First-principles data

crystal  system  functional  average Ru–OH bond length [angstrom]  average Ru–Ow bond distance [angstrom]  average hydrogen-bond number ⟨NHB⟩ (donor: solute, acceptor: outer waters)  average number of HBs accepted from the outer solvating waters
[Ru(OH)3(H2O)3] in water  octahedral structure, 2S + 1 = 2  B3LYP-D4/C-PCM with 12 explicit outer waters  2.014  2.133  8  5.7